Simulation summary

| Crystal | Space group | Case | Method | Surface formation energy [J m-2] |
|---|---|---|---|---|
| LaIr₅(202̄1) slab | #191 | - | DFT-r2SCAN | 1.84 |
| CdC₂O₂N₂H₆I₂(0 1 2̄) slab | #2 | - | r²SCAN+rVV10 | 0.23 |
| KNa3Ga4Se6 | C2/m | (021) surface | r²SCAN+rVV10 | 0.51 |
| TiMoB(1 0 1) slab | #63 | - | r²SCAN+rVV10 | 3.21 |
| SnVO₄(0 1 0) slab | #65 | - | r²SCAN+U+rVV10 | 1.16 |
| BaY₂O₄(0 0 1) slab | #62 | - | DFT-r2SCAN | 0.93 |
| corundum-type Mg₄Ta₂O₉(101̄1) slab | - | - | DFT-r2SCAN | 1.36 |
| Ta5W | C2/m | (201) surface | r²SCAN+rVV10 | 3.17 |
| Zr4CoCu | I422 | (310) surface | DFT-r2SCAN | 1.79 |
| LaGaBiSb(1 5 0) slab | #20 | - | r²SCAN+rVV10 | 0.79 |
| Tc₃FeGa₄(1 1 0) slab | #123 | - | DFT-r2SCAN | 1.36 |
| ordered CaGe₀.₉₃₇₅Si₀.₀₆₂₅N₂(1 1 0) slab | #82 | - | DFT-r2SCAN | 1.47 |